Calculated properties

Mo growth on Mo(110) by thermal ALD, half-cycle A: MoF5, half-cycle B: Zn(C2H5)2 (doses: 10 Pa for 2 s then 100 Pa for 10 s, with 5 s purges) was studied in a mean-field microkinetic model on r2SCAN+rVV10//rev-vdW-DF2 (worse than guessing on published processes) (remark: this model missed its lab check; no growth of Mo, with solid C favoured; that may be false, as this functional puts deposition too far uphill; not yet steady), where its net Mo growth per cycle (100 °C) equals 0.020 atoms/nm².